DFT results

Within transition-state theory on rev-vdW-DF2//r²SCAN+rVV10, the reaction Ru(EtCp)2 → C14H17Ru* + H* (by C-H scission, on the surface's metal atoms; Ru(EtCp)2 = bis(ethylcyclopentadienyl)ruthenium) at a full inhibitor layer of 2,2,6,6-tetramethyl-3,5-heptanedione (enol) (bound by Hthd → C11H19O2* + ½ H2; 1.7 per nm²), less one molecule per cell, on bare TiN(100) surface (surface cell area 1.78 nm², p = 10 Pa) (remark: not checked against measurements; a higher saddle may lie on the way; no saddle was found; the products lie above the transition state; with estimated vibrations) is found to have a log10 of the reactive sticking probability at 250 °C of -4.7.